First-principles data

transition state in the aqueous cleavage of the Si-C bond of Si(OSiH3)2(OH)-CH3 (a cluster model of a low-k organosilicate) by H3PO4, 3 further explicit waters, etchant at 1 mol/L, direct path with no adduct; at this point: Si-O forms, Si-C breaks and 3 H transfers
functional: ωB97M-V/SMD//B3LYP-D4
Si-C Wiberg bond order (bond to the leaving group): 0.46
intrinsic atomic orbital charge on the central Si: 1.82 e
intrinsic atomic orbital charge on the leaving C: -0.87 e
Si-O Wiberg bond order (forming bond): 0.48

Ge(111) surface with each topmost Ge atom bonded to one H atom, etch step (*Ge)SiCl3 + HF(g) → *GeH + SiCl3F(g) (HF breaking the last Si-Ge back bond), A_cell = 1.25 nm²
functional: HSE06-D3(BJ)//r2SCAN+rVV10
remark: its k-points omit Γ, so the gap may be too wide
calculated gap of the thin slab with its surface states (before the step): 1.82 eV
highest occupied level of the slab (before the step, relative to vacuum): -5.17 eV
lowest unoccupied level of the slab (before the step, relative to vacuum): -3.34 eV
calculated gap of the thin slab with its surface states (at the transition state): 1.83 eV
calculated gap of the thin slab with its surface states (after the step, with any gaseous product gone): 1.82 eV
highest occupied level of the slab (after the step, with any gaseous product gone, relative to vacuum): -4.87 eV

In_Hf point defect close to the interface of amorphous HfO2 on amorphous InGa3Zn2O8, within a-HfO2, 5.7 Å beyond interface 2, first shell of 7 O
functional: HSE06
remark: one site in one model; a metastable level; the glass itself may hold the carrier; includes a wider rearrangement of the stack; this method missed its lab check; includes rebonding
vertical level above valence band of amorphous InGa3Zn2O8 (charge 0 to -1): 2.65 eV
relaxation energy after the vertical transition (charge 0 to -1): 2.25 eV
mass-weighted displacement ΔQ between the charge states (0/-1): 13.3 amu^½ Å

gas-phase reaction Hf(MeCp)2(CH3)2 + cyclo[CH2SiH2CH2SiH2] → Hf(CH2SiH2CH2SiH2(cyclo[CHCHCHCHC(CH3)]))(MeCp)(CH3)2, second reactant: a molecular model of a carbosilane ring of two Si; surface modeled: a low-k organosilicate
functional: r2SCAN-D4//ωB97X-D3(BJ)
remark: not checked against measurements
reaction enthalpy at 298 K: 58.0 kJ/mol

amorphous InGaZnO_x (In/Ga/Zn molar ratio 5/1/6), Zn atom (with a share of the trapped electrons; neighbours O at 1.99, 2.06 and 2.17 Å; nearest metal Zn at 2.43 Å; 1.6 Å from the defect) at an O vacancy with one H 2.4 Å away (charge -1; as H on metal; the missing O was bonded to 1 In and 2 Zn; the metals nearest to the vacant site are Zn at 1.5 Å, Zn at 1.6 Å, In at 2.4 Å, Zn at 2.8 Å and Zn at 2.9 Å)
functional: r²SCAN
remark: a learned potential made the glass; it may ionize in a larger cell; metals trap two of the electrons, and in HSE06 such forms are almost never as stable as charge +1
gain of s electrons in the atom's sphere (relative to the same atom without the defect): 0.08

NH2/OH/NH-terminated a-Si2N2O (1.7, 3.4 and 3.4 groups/nm², respectively), etch step (*NH)2(*O)SiF + HF(g) → (*NH)(*O)SiF2 + *NH2 (HF breaking the Si-N back bond), cleaving the 1.71 Å bond of the Si initially bound to F, O, N and N at 1.59, 1.64, 1.69 and 1.71 Å, respectively, 1.18 nm² slab cell
functional: rev-vdW-DF2//r2SCAN+rVV10
remark: r2SCAN+rVV10 missed its lab check on barriers; a higher saddle may lie on the way; its edge-sharing tetrahedra may be unusually reactive; one patch of a glass that a learned potential made; one site of one small amorphous model; the surface is metastable, as it has a lower form
activation barrier (from the adsorbed state): 1.20 eV

O interstitial near the amorphous HfO2/amorphous In3GaZn2O8 interface, d = 4.3 Å from interface 2 (a-In3GaZn2O8 side), In_1O_2 neighbour shell at q = +2, In_3Zn_1 at q = -2
functional: TASK
remark: one site in one model; a metastable level in HSE06; the glass itself may hold the carrier; includes a wider rearrangement of the stack; not converged with the cell's size; the same calculation in HSE06 missed its lab check
transition level above valence band of amorphous In3GaZn2O8 (0/-1): 0.64 eV
transition level above valence band of amorphous In3GaZn2O8 (-1/-2): 0.11 eV

amorphous In-Ga-Zn oxide (In:Ga:Zn = 3:2:1), H atom (neighbours Ga at 1.59 Å (which has 3 O), In at 2.26 Å (6 O); nearest O at 2.35 and 2.47 Å) at interstitial H (charge -1; as H on metal; nearest metals Ga at 1.6 Å, In at 2.3 Å, Zn at 2.7 Å, In at 2.8 Å and In at 3.3 Å)
functional: LAK on r2SCAN geometries
remark: such values missed their lab check, which had only other elements; a learned potential made the glass; usually not the lowest form at this charge
quadrupole coupling C_Q of ²H: 0.066 MHz
field-gradient asymmetry η: 0.23